Calculated properties

## tetragonal NaLi5Cu4Be5Sn4SiS20 (No. 82)
r2SCANh results
total magnetic moment per atom: 0.00 Bohr magnetons per atom

## trigonal PtTiS4 (No. 164), carriers: electrons
HSE06 with spin-orbit coupling where it matters, over all directions results
CBM effective mass: 0.84 m0

## trigonal LiNi2Sn2(0001) (No. 164), non-spin-polarized
r2SCAN meta-GGA results
specific surface energy: 1.08 J/m^2

## In25Se24 (P-31m)
r2SCAN+rVV10 results
total magnetic moment per atom: 0.00 Bohr magnetons per atom